Formula, System, Theory, Remark, Result
the aqueous cleavage of the Si-Si bond of Si(SiH3)3-SiH3 (a cluster model of silicon) by HF2⁻, "3 further explicit waters, etchant at 1 mol/L, an alternative to the lowest path found, associative path", ωB97M-V/C-PCM//B3LYP-D4, this method missed its lab check, "ΔG‡(25 °C, largest rise from reactants or any earlier minimum) 138.3 kJ/mol"
the aqueous oxidation of the Ge-H bond of Ge(GeH3)2F-H (a cluster model of germanium) by peracetic acid, "3 further explicit waters, etchant at 1 mol/L, an alternative to the lowest path found, one-step oxidation", LC-ωPBE-D3(BJ)/SMD//B3LYP-D4, this method missed its lab check; ωB97M-V's barriers for Ge and SiGe are far above those from measured etch rates, "ΔG‡(25 °C, largest rise from reactants or any earlier minimum) 149.7 kJ/mol"
the aqueous cleavage of the Ge-N bond of Ge(OH)3-NH2 (a cluster model of the oxidised surface of a nitride of Ge) by H2O2 (keeping its O-O bond), "3 further explicit waters, etchant at 1 mol/L, an alternative to the lowest path found, associative path", LC-ωPBE-D3(BJ)/SMD//B3LYP-D4, this method missed its lab check, "ΔG‡(25 °C, largest rise from reactants or any earlier minimum) 50.9 kJ/mol"
the aqueous oxidation of the Ge-H bond of Ge(GeH3)2F-H (a cluster model of germanium) by HO2⁻, "3 further explicit waters, etchant at 1 mol/L, multistep oxidation", ωB97M-V/SMD//B3LYP-D4, "this method missed its lab check; probably too high, as this functional overestimates saddles with a long O-O bond; ωB97M-V's barriers for Ge and SiGe are far above those from measured etch rates", "ΔG‡(25 °C, largest rise from reactants or any earlier minimum) 121.3 kJ/mol; common logarithm of the transition-state theory (TST) rate per bond per second in 1 molar etchant at 25 °C -8.5; per-bond log_10(k_TST/L mol⁻¹ s⁻¹) at 25 °C in the dilute limit -6.1"
the aqueous cleavage of the Si-N bond of Si(OSiH3)2(OH)-NHSiH3 (a cluster model of silicon oxynitride) by HF, "3 further explicit waters, etchant at 1 mol/L, associative path", ωB97M-V/SMD//B3LYP-D4, this method missed its lab check; ωB97M-V's Si-N barriers are far below those from measured etch rates, "ΔG‡(25 °C, largest rise from reactants or any earlier minimum) 54.0 kJ/mol; common logarithm of the transition-state theory (TST) rate per bond per second in 1 molar etchant at 25 °C 3.3; per-bond log_10(k_TST/L mol⁻¹ s⁻¹) at 25 °C in the dilute limit 3.3"
the aqueous cleavage of the Si-N bond of Si(NHSiH3)2F-NHSiH3 (a cluster model of silicon nitride) by water (helped by H2PO4⁻), "3 further explicit waters, etchant at 1 mol/L, associative path", r2SCAN-D4/SMD//B3LYP-D4, this method missed its lab check; ωB97M-V's Si-N barriers are far below those from measured etch rates, "ΔG‡(25 °C, largest rise from reactants or any earlier minimum) 40.0 kJ/mol; common logarithm of the transition-state theory (TST) rate per bond per second in 1 molar etchant at 25 °C 5.8"
Hf–O bond-breaking reaction of the HfO₂ model cluster Hf(OH)₃-OHf(OH)₃ with HO₂⁻ (O–O bond retained) in water, "3 additional explicit waters, etchant concentration 1 mol/L, via initial coordination of the entering group to the metal", ωB97M-V/SMD//B3LYP-D4, "this method missed its lab check; the metal has fewer neighbors than in many solids, so may react far more easily than its film; the metal may hold too few waters; ωB97M-V's barriers on metals are below measured ones; forms with a further bridge, which can be much lower, were left out", "ΔG‡(25 °C, largest rise from reactants or any earlier minimum) 60.2 kJ/mol; common logarithm of the transition-state theory (TST) rate per bond per second in 1 molar etchant at 25 °C 2.3"
the aqueous cleavage of the Si-N bond of Si(OSiH3)2(NH2)-NHSiH3 (a cluster model of silicon oxynitride) by water (helped by H3PO4), "3 further explicit waters, etchant at 1 mol/L, associative path", LC-ωPBE-D3(BJ)/SMD//B3LYP-D4, "this method missed its lab check; probably overstates the barrier, as another protonated group would leave first; ωB97M-V's Si-N barriers are far below those from measured etch rates", "ΔG‡(25 °C, largest rise from reactants or any earlier minimum) 38.5 kJ/mol; common logarithm of the transition-state theory (TST) rate per bond per second in 1 molar etchant at 25 °C 6.0"
HF pathway for Si–O cleavage of the SiO_xN_y model cluster Si(NHSiH₃)(OSiH₃)(OH)-OSiH₃ in water, "explicit solvation by 3 further H2O, 1 mol dm⁻³ etchant, by an associative mechanism", ωB97M-V/C-PCM//B3LYP-D4, this method missed its lab check, "ΔG‡(25 °C, largest rise from reactants or any earlier minimum) 65.3 kJ/mol; common logarithm of the transition-state theory (TST) rate per bond per second in 1 molar etchant at 25 °C 1.4"
Si-N cleavage by F⁻(aq) + NH₄⁺(aq) in Si(OH)₃-NH₂ (SiN cluster model), "explicit solvation by 3 extra waters, 1 molar etchant in preassociated form, associative channel", DLPNO-CCSD(T)/CBS//B3LYP-D4 plus ωB97M-V/SMD solvation, this method missed its lab check; ωB97M-V's Si-N barriers are far below those from measured etch rates, "ΔG‡(25 °C, largest rise from reactants or any earlier minimum) 46.0 kJ/mol; base-10 logarithm of the per-bond Eyring rate in s⁻¹ at 25 °C and a pre-associated etchant concentration of 1 mol L⁻¹ 4.7"
reaction of TaO(OH)₂–OTaO(OH)₂ (model compound for Ta₂O₅) with HF and the H₃O⁺ ion that cleaves the Ta–O linkage in water, "reactants plus 3 explicit H2O, preformed etchant complex conc. 1 M, incoming group attaches to the metal first", PBE0-D3(BJ)/SMD//B3LYP-D4, "this method missed its lab check; the metal has fewer neighbors than in many solids, so may react far more easily than its film; the metal may hold too few waters; ωB97M-V's barriers on metals are below measured ones; forms with a further bridge, which can be much lower, were left out", "ΔG‡(25 °C, largest rise from reactants or any earlier minimum) 64.9 kJ/mol; base-10 logarithm of the per-bond Eyring rate in s⁻¹ at 25 °C and a pre-associated etchant concentration of 1 mol L⁻¹ 1.4"
aqueous cleavage of the Si-N bond of Si(NHSiH3)3-NH2 (a cluster model of silicon nitride) by H2O2 (keeping its O-O bond), "explicit solvation by 3 further H2O, 1 mol dm⁻³ etchant, by an associative mechanism", r2SCAN-D4/SMD//B3LYP-D4, this method missed its lab check; ωB97M-V's Si-N barriers are far below those from measured etch rates, "ΔG‡(25 °C, largest rise from reactants or any earlier minimum) 44.2 kJ/mol; common logarithm of the transition-state theory (TST) rate per bond per second in 1 molar etchant at 25 °C 5.0"
oxidation of the Ga–P bond in the GaP cluster model Ga(OH)₂(H₂O)-PH₂ by Cl₂ in aqueous solution, "microsolvated by 3 additional H2O, c(etchant) = 1 mol/L, oxidation in multiple steps", r2SCAN-D4/SMD//B3LYP-D4, "this method missed its lab check; rough, as its top isn't a saddle; the metal has fewer neighbors than in many solids, so may react far more easily than its film; the metal may hold too few waters; ωB97M-V's barriers on metals are below measured ones", "ΔG‡(25 °C, largest rise from reactants or any earlier minimum) 21.9 kJ/mol; common logarithm of the transition-state theory (TST) rate per bond per second in 1 molar etchant at 25 °C 9.0"
aqueous Si–C hydrolysis by H2O in SiC or SiCO modeled as a Si(OH)₃-CH₂SiH₃ cluster, "3 further explicit waters, in pure water, an alternative to the lowest path found, dissociative path", PBE0-D3(BJ)/SMD//B3LYP-D4, this method missed its lab check, "ΔG‡(25 °C, largest rise from reactants or any earlier minimum) 186.5 kJ/mol"
the aqueous cleavage of the Si-O bond of Si(OH)2F-OSiH3 (a cluster model of SiO2) by water (helped by H2PO4⁻), "3 further explicit waters, etchant at 1 mol/L, an alternative to the lowest path found, associative path", LC-ωPBE-D3(BJ)/SMD//B3LYP-D4, this method missed its lab check, "ΔG‡(25 °C, largest rise from reactants or any earlier minimum) 55.9 kJ/mol"
hydrolytic cleavage of the silicon–oxygen bond of the low-k organosilicate model compound Si(CH₃)₂F-OSiH₃ by H₃O⁺ in aqueous acid, "explicit solvation by 3 further H2O, 1 mol dm⁻³ etchant, by an associative mechanism", LC-ωPBE-D3(BJ)/SMD//B3LYP-D4, "this method missed its lab check; probably too high, as the hydronium must stay beside the bond", "ΔG‡(25 °C, largest rise from reactants or any earlier minimum) 100.1 kJ/mol; common logarithm of the transition-state theory (TST) rate per bond per second in 1 molar etchant at 25 °C -4.7"